Simulation summary

crystal  space group  system  method  remark  result
HfPt3S8  C2/m  -  DFT-PBEsol  -  me* 0.47 m₀
orthorhombic Cr2OTeI2  Pmm2  -  DFT-PBEsol  doubtful: it includes the strain energy of another functional's geometry  heat of formation -0.53 eV per atom
hexagonal NbW2C3  P-62m  10 GPa  DFT (r2SCAN)  -  a 5.078 Å; cell parameter along the c axis 2.827 Å; density 13.06 g/cm3; ⟨dNN⟩ 2.197 Å
Al4TeSe2S  -  nanosheet  hybrid DFT (HSE06)  -  calculated minimum direct band gap 2.310 eV
orthorhombic PdCo3Si8  Cmmm  -  SevenNet-0 (machine-learned potential)  -  shear modulus (VRH average) 10.92 GPa; Hill-averaged Young's modulus 31.98 GPa
tetragonal KInF4 (potassium tetrafluoroindate)  I-4m2  -  SCAN  doubtful  orientationally averaged effective hole mass (harmonic average) 4.441 m₀
AlB3N3P  P3m1  at 0.5 GPa  PBE+D3(BJ)  -  DOS near EF (about ±0.2 eV) 0.092 states/eV per atom
orthorhombic MnNi2Zn  Pmmm  -  DFT (r2SCAN)  -  DOS near EF (about ±0.2 eV) 0.345 states/eV per atom; average vF 5.971 10⁵ m/s; spin polarization near EF 0.93 %; highest spin magnetic moment among all atomic sites 3.824 μ_B
MoZrTaSe6  -  nanosheet  DFT-PBE  -  ⟨dNN⟩ 2.607 Å; thickness t measured between outermost atomic centres 3.305 Å; a 6.122 Å; mean distance between the molybdenum site and the 6 closest atoms 2.598 Å
monoclinic YTaO4 (yttrium orthotantalate)  P21  biaxial ε∥ = +2%, (001) plane  revPBE  doubtful  orientationally averaged effective hole mass (harmonic average) 2.286 m₀
orthorhombic MnHg2Ga2  Fmmm  -3.6% biaxial strain parallel to (001), zero out-of-plane strain  MACE-MPA-0 (machine-learned potential)  not the ground state  elastic strain energy 26.00 meV atom⁻¹; avg. in-plane stress (+ = tension) -5.989 GPa
orthorhombic TaNbAsP  Imm2  +2% uniaxial deformation along [100], cell otherwise fixed  DFT-PBE  -  average vF 3.140 10⁵ m/s; elastic strain energy 5.991 meV atom⁻¹; σ_uniaxial (tensile > 0) 5.909 GPa
Sn2Si4As3P3  -  nanosheet  DFT-PBE  -  E_vac − E_CBM 3.91 eV
orthorhombic ordered Ge0.5Si0.5O2  Cmmm  under uniaxial strain of -1.2% in the [001] direction  rigid-ion Morse (force field)  -  average volume per atom 8.8 Å3/atom
trigonal In5GaN4As2  P31m  -  PBE0  -  calculated minimum direct band gap 0.569 eV
monoclinic ordered Ge0.75Sn0.25  P21/m  biaxial ε∥ = -0.8%, (001) plane  DFT (r2SCAN)  -  first-shell Sn bond distance (max.) 2.718 Å; lattice strain Δd/d0 of the (001) planes 0.422 %